First-principles data

reaction Ru(chd)(CO)* → Ru(chd)* + CO* on Ru(10-11), chd: 1,3-cyclohexadiene
functional: harmonic transition-state theory on r2SCAN+rVV10//rev-vdW-DF2
remark: the same calculation in rev-vdW-DF2 missed its lab check on barriers; an adsorbate's ring lies on the surface, and has nearly left its metal; the barrier may be far too high, as the path may not begin at the reactant's lowest pose
log10(k_f/s⁻¹) at 200 °C: 6.6
log10(k_f/s⁻¹) at 300 °C: 7.8
log10(k_f/s⁻¹) at 400 °C: 8.6
log10 of the reverse rate constant in s⁻¹ at 300 °C, per site at unit coverages: 9.7

rutile GeO2, V_O defect, N↑ − N↓ equivalent to 0 μB at q = +2 and 1 μB at q = +1
functional: DD-r2SCAN + one-dimensional multiphonon theory with HSE06 coupling
remark: one charge is never the lowest (negative U); from an extrapolated curve; near or past the s-wave limit, so it only shows fast capture; such values missed their lab check badly, and real capture can be far faster
direct multiphonon-emission cross section for conduction-band electron capture at 300 K, q = +2: 4.9e-12 cm²

CH3CH2OH* dissociation to CH3CH2O* + H* on (CH3)3CN/Mo(110) with 2.9 (CH3)3CN species/nm², surface cell area 1.75 nm²
functional: rev-vdW-DF2
remark: not checked against measurements
energy of reaction with all species adsorbed separately: -1.53 eV

Ga_Ta in a-Ta39Al14N47, mean value over the sites sampled
functional: PBEsol on r2SCAN geometries
remark: not checked against measurements; a learned potential made the glass; some hops don't start from their lowest state; sites were chosen for an easy hop of the host's atom
binding energy to a neighboring Ta vacancy (positive = attractive): -0.02 eV
E_m into a neighbouring V_Ta: 0.15 eV
difference in vacancy-mediated diffusion activation energy from Ta self-diffusion, taken as barrier difference less vacancy binding energy: -1.58 eV

hexagonal La2O3, Ge_La-V_O complex, charge 0, spin 1/2, on the O site with 4 La at a mean 2.39 Å, about Cs symmetry, nucleus: La with 7 O at 2.40 to 2.74 Å, 5.59 Å from the atom with the most spin
functional: HSE
remark: this charge is never the stable one; the isotropic part lacks core polarization
smallest-magnitude principal value of the ¹³⁹La hyperfine tensor: 8.73 MHz
principal ¹³⁹La hyperfine coupling of second-largest magnitude: 8.95 MHz
largest-magnitude principal value of the HFC tensor A(¹³⁹La): 12.1 MHz

an O vacancy near the interface of amorphous HfO2 on amorphous Al2O3, 0.1 Å into the amorphous Al2O3 from interface 1, at a site bonded to 1 Al + 2 Hf, Fermi level at the VBM of amorphous HfO2, against O2 molecules
functional: r²SCAN
remark: one site in one model; a nearby site is lower; a lower state of another sort isn't counted; not checked against measurements
E^f (q = +1): 3.80 eV

Si2H6 adsorbed on Si-terminated NbSi2(10-12) precovered with 7.8 CH3 per nm², 1.53 nm² cell
functional: r2SCAN+rVV10//rev-vdW-DF2
remark: the same calculation in rev-vdW-DF2 missed its lab check on clean surfaces; the surface itself rearranges; an adsorbed state may be short-lived; it may split as it lands; may include a further rebuilding of the surface
E_ads (negative if bound): -0.27 eV

elementary step Si3H8* → SiH3SiH2SiH2* + H* on RuSi(110) (CsCl structure, Ru/Si termination) precovered with 12.3 F nm⁻², surface cell area 0.97 nm²
functional: rev-vdW-DF2
remark: this method missed its lab check on clean surfaces' barriers; the layer has a lower arrangement that the search missed; the surface itself rearranges; counts from the reactant's rearranged layer; may include a further rebuilding of the surface; the clean surface was searched harder than the layer
change in transition-state energy from the clean surface, with both energies relative to the gas: 2.21 eV